Formula & Symmetry & measured & Functional & Result \\
\hline
tetragonal calcium chloride & - & CaCl2 (Pnnm): density = 2.15 g/cm³ (given as specific gravity) & r2SCAN & crystallographic density D$_x$ 2.154 g/cm³; mean nearest-neighbor separation 2.744 Å; lattice parameter along the a axis 6.406 Å; c lattice constant 4.170 Å; shortest Ca–X distance (X any atom) 2.744 Å \\
ZnSe$_2$C$_2$O$_6$F$_6$ & R$\bar{3}$, No. 148 & - & r²SCAN+D3(BJ) & crystallographic density D$_x$ 3.209 g/cm³; mean nearest-neighbor separation 1.513 Å; lattice parameter along the a axis 5.074 Å; c lattice constant 31.84 Å; average distance from Se to its 3 nearest neighbors 1.631 Å \\
Lu$_4$TeS$_5$ & Pm, No. 6 & - & HSE06 & crystallographic density D$_x$ 6.364 g/cm³; mean nearest-neighbor separation 2.655 Å; lattice parameter along the a axis 6.785 Å; unit-cell edge length b 3.951 Å; c lattice constant 9.815 Å; β angle of the conventional unit cell 101.6 ° \\
CuMo$_2$C & P6$_3$/mmc, No. 194 & - & r2SCAN & crystallographic density D$_x$ 8.664 g/cm³; mean nearest-neighbor separation 2.244 Å; lattice parameter along the a axis 3.064 Å; c lattice constant 12.61 Å; average distance from the Mo site to its 3 nearest neighbors 2.094 Å \\
calcium trisulfide & P$\bar{4}$2$_1$m, No. 113 & - & r2SCAN & crystallographic density D$_x$ 2.755 g/cm³; mean nearest-neighbor separation 2.302 Å; lattice parameter along the a axis 6.592 Å; c lattice constant 3.780 Å; average distance from Ca to its 12 nearest neighbors 3.156 Å \\
rhenium ditelluride & P6$_3$/mmc, No. 194 & ReTe2 (orthorhombic, Pbca): density = 9.712 g/cm³ (calculated from lattice constants) & r²SCAN+rVV10 & crystallographic density D$_x$ 9.284 g/cm³; mean nearest-neighbor separation 2.687 Å; lattice parameter along the a axis 3.683 Å; c lattice constant 13.44 Å; average distance from the Re site to its 6 nearest neighbors 2.687 Å \\
Ir$_3$V & P6$_3$/mmc, No. 194 & - & r2SCAN & crystallographic density D$_x$ 18.91 g/cm³; mean nearest-neighbor separation 2.666 Å; lattice parameter along the a axis 5.425 Å; c lattice constant 4.325 Å; average distance from the V site to its 12 nearest neighbors 2.689 Å \\
Al$_2$Ga$_2$InAs$_5$ & R3m, No. 160 & - & r2SCAN & crystallographic density D$_x$ 4.744 g/cm³; mean nearest-neighbor separation 2.468 Å; lattice parameter along the a axis 4.070 Å; c lattice constant 49.99 Å; average distance from the As site to its 4 nearest neighbors 2.496 Å \\